Calculated properties

clean (100)-oriented tungsten surface, one impact of a neutral 25 eV He atom, incident along the normal, on a line that passes 1.19 Å from W at the top and 1.11 Å from W 1.5 Å below the top, slab at 0 K, depths below the host's highest atom, negative above it; r2SCAN molecular dynamics (remark: one trajectory, not a mean); gain in potential energy (at 0.4 fs) 0.04 eV; gain in potential energy (at 2.2 fs) 0.14 eV; gain in potential energy (at 4.1 fs) 0.38 eV; gain in potential energy (at 6 fs) 1.11 eV; gain in potential energy (at 8 fs) 4.77 eV; gain in potential energy (at 10.2 fs) 6.85 eV
Ti substituting for Si at the asymmetric 82° grain boundary (-1 3 -2)/(-1 0 1) in C54 TiSi2, lowest arrangement found, 2.48 antisite atoms per nm², with a the shortest axis and c the longest; r2SCAN + Landauer transport (remark: this method missed its lab check on pure metals' clean boundaries; includes any change in the boundary's own structure); specific resistance added to the clean boundary's -0.080 fΩ m²